Q: What does ωB97M-V//r²SCAN+rVV10 with a CCSD(T) cluster correction give for the reaction O-SiHCl2* + NH3 → O-SiHCl(NH2)* + HCl (co-reactant's ligand exchange; following O-H* + SiHCl3 → O-SiHCl2* + HCl; the grafted Si is bonded to one O of the surface) on hydroxylated α-cristobalite SiO₂(101) with 4.9 single silanols per nm² (1.63 nm² cell) (remark: not checked against measurements)?
A: The adsorption energy before reaction (negative if bound) is -0.62 eV, the reaction energy (from the separated reactants to the separated products) is 0.18 eV, the reaction energy (from the separated reactants to the adsorbed products, before desorption) is -0.25 eV and the desorption energy of the gaseous product is 0.43 eV.

Q: What does ωB97M-V//r²SCAN+rVV10 give for the reaction Si2H6(g) + H* → SiH3* + SiH4(g) (exchange with a surface group; the molecule's Si atom gives one of its own H atoms to the leaving group, and takes the surface's) at a surface Si atom on H-covered Si(110) (1.25 nm² cell) (remark: not checked against measurements)?
A: The adsorption energy before reaction (negative if bound) is -0.28 eV, the reaction energy (from the separated reactants to the separated products) is -0.25 eV, the reaction energy (from the separated reactants to the adsorbed products, before desorption) is -0.45 eV and the desorption energy of the gaseous product is 0.20 eV.

Q: What does HSE06-D3(BJ)//r²SCAN+rVV10 give for the reaction O-H* + SiMe3(OEt) → O-SiMe3* + EtOH (first ligand exchange) on hydroxylated HfO₂ (monoclinic) (1̄11), 2.3 terminal + 2.3 bridging OH/nm^2 (1.31 nm² cell) (remark: not checked against measurements)?
A: The adsorption energy before reaction (negative if bound) is -1.33 eV and the reaction energy (from the separated reactants to the separated products, at the best site found) is -0.69 eV.

Task: estimate the ωB97M-V//r²SCAN+rVV10 result for the reaction C2H2(g) → C2H2* (addition to dangling bonds; one C atom bonds to each site) at two neighbouring atoms of a step's edge (bare C and bare C) on stepped (0001) surface of 4H-SiC (bilayer step height), all other surface sites capped by H (2.62 nm² cell) (remark: not checked against measurements).
Answer: adsorption energy before reaction (negative if bound) -0.25 eV and reaction energy (from the separated reactants to the product) -4.33 eV

Q: What does r²SCAN+rVV10 give for the etch step (*N)ZrF3 + H2O(g) → *NH + ZrF3(OH)(g) (H2O breaking the last Zr-N back bond; once the site has reacted with 2 HF; Zr in place of the reacting Si atom; the site also has a dative bond to *NH2) on β-Si3N4(0001) with 6.0 NH2 and 6.0 NH per nm² (1.50 nm² cell) (remark: not checked against measurements)?
A: The adsorption energy before reaction (negative if bound) is -0.62 eV, the reaction energy (from the separated reactants to the separated products) is 0.86 eV, the reaction energy (from the separated reactants to the adsorbed products, before desorption) is -1.01 eV and the desorption energy of the gaseous product is 1.87 eV.

Q: What does RPBE//r²SCAN+rVV10 give for the ligand transfer O* + CF4 → O-CF3* + F*, which hands F to a top Al atom (originally bonded to 3 O) on Al₂O₃(0001) (α phase, bare surface) (1.37 nm² cell) (remark: not checked against measurements)?
A: The adsorption energy before reaction (negative if bound) is 0.12 eV and the reaction energy (from the separated reactants to the product, at the best site found) is -0.66 eV.

Task: estimate the HSE06-D3(BJ)//r²SCAN+rVV10 result for the reaction O-Hf(NMe2)3* + H2O → O-Hf(NMe2)2(OH)* + HNMe2 (co-reactant's ligand exchange; following O-H* + Hf(NMe2)4 → O-Hf(NMe2)3* + HNMe2; the grafted Hf is bonded to two O of the surface) on hydroxylated m-ZrO₂(1̄11) (4.5 bridging OH nm⁻²) (1.33 nm² cell) (remark: not checked against measurements).
Answer: adsorption energy before reaction (negative if bound) -1.19 eV, reaction energy (from the separated reactants to the separated products) -0.64 eV, reaction energy (from the separated reactants to the separated products, at the best site found) -0.76 eV, reaction energy (from the separated reactants to the adsorbed products, before desorption) -0.82 eV and desorption energy of the gaseous product 0.18 eV

Task: estimate the rev-vdW-DF2//r²SCAN+rVV10 result for the etch step (*NH)(*O)SiF2 + H2O(g) → (*NH)SiF2(OH) + *OH (H2O breaking the Si-O back bond; once the site has reacted with 1 HF) on a-Si₂N₂O with coverages of 1.7 nm⁻² for NH₂, 3.4 nm⁻² for OH and 3.4 nm⁻² for NH (at the Si that starts bonded to F at 1.58, F at 1.60, O at 1.62 and N at 1.68 Å, whose 1.62 Å bond breaks, 1.18 nm² cell) (remark: not checked against measurements; one patch of a glass that a learned potential made; one site of one small amorphous model; the surface is metastable, as it has a lower form).
Answer: adsorption energy before reaction (negative if bound) -0.47 eV and reaction energy (from the separated reactants to the product, at the best site found) -0.47 eV